DFT results

## Mo2SSe3 in P-3m1, -1.5% biaxial strain in the (0001) plane
r2SCAN+rVV10 results
hole effective mass (harmonic mean over directions): 1.211 m_0

## Hf2SnGeO8 in C2/m
DFT-PBEsol results
remark: doubtful
hole effective mass (harmonic mean over directions): 1.759 m_0